DFT results

Calculations on tetragonal UPdSb2 (uranium palladium antimonide) (P4/nmm) (+1% biaxial strain parallel to (001)) with DFT-r2SCAN yield a magnetization M of 0.00 μ_B/atom.